Simulation summary

When Br in an interstitial position (Brᵢ) in W [No. 229] (most stable site, Br next to 5 W, host W displaced off the lattice sites, Br taken from HBr with release of H2) is calculated with r²SCAN+rVV10 on rescaled r²SCAN geometries (remark: not checked against measurements; the small cell strains the interstitial, raising its energy), the solution energy (without zero-point energy) is 11.93 eV and the solution energy (with zero-point energy from r2SCAN) is 11.96 eV.

We ran optB86b-vdW on r²SCAN geometries on substitutional Ag on the N site in hafnium nitride [Fm-3m] (rich limits from the elemental reference phases or the onset of spontaneous vacancy formation, neglecting secondary compound phases) (remark: not checked against measurements) and found that its solution energy (Hf-rich, Ag from bulk Ag) is 5.25 eV and its solution energy (N-rich, Ag from bulk Ag) is 6.91 eV.

We ran HSE06 on r²SCAN geometries on an extra La atom in amorphous LaAlO3 (charge +2, Fermi level at mid-gap, mean over cells' lowest sites) (remark: not checked against measurements; a learned potential made the glass; charge or spin leaves the guest in some cells) and found that its solution energy (against a free La atom) is -6.88 eV.

We ran PBEsol on r²SCAN geometries on an extra Mo atom in amorphous Al2O3 (charge +1, Fermi level at mid-gap, mean over cells' lowest sites) (remark: not checked against measurements; a learned potential made the glass; the glass settled further in some cells; this method may prefer other sites) and found that its solution energy (against bulk Mo) is 4.04 eV and its solution energy (against a free Mo atom) is -3.08 eV.

We ran DD-PBE0 on r²SCAN geometries on an added Al atom in a-Y₂Si₂O₇ (charge +1, Fermi level at mid-gap, mean over cells' lowest sites) (remark: not checked against measurements; a learned potential made the glass) and found that its solution energy (against a free Al atom) is -4.92 eV.

When an extra Mg atom in amorphous GeO2 (charge +2, Fermi level at mid-gap, mean over cells' lowest sites) is calculated with r²SCAN+rVV10 on r²SCAN geometries (remark: not checked against measurements; a learned potential made the glass), the solution energy (against bulk Mg) is -3.88 eV and the solution energy (against a free Mg atom) is -5.69 eV.

When C in an interstitial position (Cᵢ) in TiSi [No. 62] (most stable site, C taken from CH4 with release of H2) is calculated with PBEsol on rescaled r²SCAN geometries (remark: not checked against measurements), the solution energy (without zero-point energy) is 2.85 eV and the solution energy (with zero-point energy from r2SCAN) is 2.30 eV.

When an extra Zn atom in organosilicate glass (SiCOH) with one methyl group to each Si (charge +1, Fermi level at mid-gap, mean over cells' lowest sites) is calculated with HSE06 on r²SCAN geometries (remark: not checked against measurements; the glass is a bond-switching model), the solution energy (against a free Zn atom) is 1.25 eV.

When one Kr atom in hydrogenated amorphous silicon nitride (a-SiN:H, 20 at.% H, Si₄₄N₆₂H₂₆ supercell) (at one cell's lowest site, centred 3.13 Å from the nearest atom of the undisturbed glass, closest contact Kr to H 3.13 Å) is calculated with r²SCAN+rVV10 (remark: not checked against measurements; the glass is a bond-switching model), the solution energy (from the free gas, negative if bound) is -0.39 eV and the zero-point correction to the solution energy is 0.01 eV.

When Co in an interstitial position (Coᵢ) in TaN [No. 187] is calculated with r2SCAN meta-GGA (remark: not checked against measurements), the solution energy (against bulk Co) is 6.79 eV.

When Cu on the N site (CuN) in W₂N [No. 141] is calculated with PBEsol on r²SCAN geometries (remark: not checked against measurements; the host's order may not be its lowest), the solution energy (against bulk Cu and N2) is 4.81 eV.

We ran optB86b-vdW on r²SCAN geometries on Cu on the Ir site (CuIr) in IrO₂ [No. 136] (remark: not checked against measurements; a structure wasn't relaxed in its final electronic state) and found that its solution energy (against bulk Cu and bulk Ir) is 0.88 eV.